DFT results

* Gd6CoCl10 [P-1, No. 2]: r2SCAN+rVV10 field gradient Vzz (Co) 11.0 ×10²¹ V/m², field gradient's asymmetry (Co) 0.04, quadrupole coupling size (Co) 112 MHz, highest NQR line (Co) 24.0 MHz